Relaxed structures from a DFT study of the reaction Bi (adatom) + Si (top layer) → Bi (top layer) + Si (adatom) (an adatom's exchange into the top layer) on clean Si(001)-2×1, strained by −3.0% in its plane

They can include metastable forms and reference structures, such as a clean host or a free molecule. Learned potentials proposed many of the starting structures, and made any amorphous part.

A slab (BiH32Si112, net moment 1 μB), relaxed in r2SCAN+rVV10 with the first 64 atoms held:
145
Lattice="14.9135 0 0 0 14.9135 0 0 0 25" pbc="T T F"
H 1.864 0.753 6
H 5.593 0.753 6
H 9.321 0.753 6
H 13.049 0.753 6
H 1.864 2.975 6
H 5.593 2.975 6
H 9.321 2.975 6
H 13.049 2.975 6
H 1.864 4.482 6
H 5.593 4.482 6
H 9.321 4.482 6
H 13.049 4.482 6
H 1.864 6.704 6
H 5.593 6.704 6
H 9.321 6.704 6
H 13.049 6.704 6
H 1.864 8.21 6
H 5.593 8.21 6
H 9.321 8.21 6
H 13.049 8.21 6
H 1.864 10.432 6
H 5.593 10.432 6
H 9.321 10.432 6
H 13.049 10.432 6
H 1.864 11.938 6
H 5.593 11.938 6
H 9.321 11.938 6
H 13.049 11.938 6
H 1.864 14.16 6
H 5.593 14.16 6
H 9.321 14.16 6
H 13.049 14.16 6
Si 1.864 1.864 6.993
Si 5.593 1.864 6.993
Si 9.321 1.864 6.993
Si 13.049 1.864 6.993
Si 1.864 5.593 6.993
Si 5.593 5.593 6.993
Si 9.321 5.593 6.993
Si 13.049 5.593 6.993
Si 1.864 9.321 6.993
Si 5.593 9.321 6.993
Si 9.321 9.321 6.993
Si 13.049 9.321 6.993
Si 1.864 13.049 6.993
Si 5.593 13.049 6.993
Si 9.321 13.049 6.993
Si 13.049 13.049 6.993
Si 0 1.864 8.38
Si 3.728 1.864 8.38
Si 7.457 1.864 8.38
Si 11.185 1.864 8.38
Si 0 5.593 8.38
Si 3.728 5.593 8.38
Si 7.457 5.593 8.38
Si 11.185 5.593 8.38
Si 0 9.321 8.38
Si 3.728 9.321 8.38
Si 7.457 9.321 8.38
Si 11.185 9.321 8.38
Si 0 13.049 8.38
Si 3.728 13.049 8.38
Si 7.457 13.049 8.38
Si 11.185 13.049 8.38
Si -0.001 11.196 9.749
Si 3.751 0.002 9.764
Si 3.781 3.726 9.762
Si 7.45 3.733 9.775
Si 11.24 3.731 9.777
Si 14.88 3.731 9.774
Si 14.87 7.446 9.75
Si 3.74 7.454 9.76
Si 7.404 7.455 9.771
Si 11.194 7.457 9.766
Si 3.784 11.188 9.764
Si 7.434 11.189 9.768
Si 11.237 11.186 9.762
Si 7.417 14.906 9.787
Si 11.199 14.911 9.774
Si 14.847 14.911 9.775
Si 1.844 0.003 11.06
Si 1.88 3.728 11.061
Si 9.351 3.757 11.099
Si 1.841 7.458 11.067
Si 9.296 7.466 11.09
Si 1.886 11.184 11.068
Si 9.341 11.198 11.071
Si 9.316 14.884 11.115
Si 5.567 0.001 11.244
Si 5.613 3.718 11.229
Si 5.558 7.449 11.226
Si 13.042 7.415 11.197
Si 5.607 11.2 11.238
Si 13.092 11.217 11.195
Si 13.062 3.735 11.268
Si 13.011 14.909 11.258
Si 1.862 1.865 12.425
Si 9.327 1.87 12.435
Si 1.862 5.591 12.425
Si 1.827 9.321 12.434
Si 9.235 9.345 12.43
Si 1.863 13.053 12.423
Si 9.381 5.627 12.484
Si 13.113 9.318 12.525
Si 9.326 13.011 12.501
Si 5.564 5.58 12.648
Si 5.527 9.317 12.634
Si 5.591 1.868 12.675
Si 13.042 1.86 12.688
Si 13.031 5.602 12.709
Si 13.041 13.035 12.689
Si 5.59 13.06 12.682
Si 11.147 9.319 13.734
Si 7.518 5.602 13.932
Si 7.461 9.317 13.918
Si 0.087 1.744 13.978
Si 7.547 1.768 13.975
Si 3.638 1.979 13.975
Si 11.09 1.964 13.996
Si 3.635 5.466 13.979
Si 0.087 5.71 13.974
Si 0.033 9.201 13.982
Si 3.609 9.436 13.967
Si 3.635 12.926 13.977
Si 0.088 13.167 13.969
Si 7.543 13.15 13.976
Si 11.103 5.577 14.079
Si 11.122 12.912 14.066
Si 0.989 3.728 14.722
Si 8.501 3.701 14.748
Si 2.721 7.449 14.709
Si 0.958 11.173 14.718
Si 2.735 14.909 14.72
Si 10.155 14.904 14.769
Si 8.137 7.474 15.121
Si 10.506 7.56 15.234
Si 10.48 11.011 15.309
Si 7.943 0.01 15.478
Si 3.193 3.721 15.515
Si 10.693 3.734 15.528
Si 0.513 7.458 15.507
Si 3.169 11.177 15.511
Si 0.531 14.909 15.514
Bi 7.784 11.196 15.762
Si 11.887 9.286 16.04
